Computed values

formula & case & theory & remark & s contribution to the local spin moment in the PAW sphere [electrons] \\
\hline
reduced-density amorphous InGaZnO$_4$ (ρ = 5.24 g cm⁻³) & H atom (neighbours Zn at 1.68 Å (which has 2 O), In at 1.90 Å (4 O); nearest O at 2.78 and 2.80 Å) at an O vacancy holding one H (charge 0; as H on metal; the missing O was bonded to 1 In and 2 Zn; nearest metals Zn at 1.9 Å, In at 2.4 Å, Zn at 2.9 Å, Ga at 3.1 Å and Ga at 3.4 Å) & HSE06 on r2SCAN geometries & a learned potential made the glass; the structure isn't a minimum in HSE06; this form is never the stable one in HSE06 & 0.010 \\